According to r2SCAN, HfOsP (P-62m, No. 189) (remark: not checked against measurements; the lattice has imaginary phonons at 295 K in one or more functionals) has an open Fermi surface sheets as a percentage of total Fermi surface area of 91 %, a closed electron pockets, proportion of FS area of 8 % and a closed hole pocket share of the Fermi surface area of 1 %.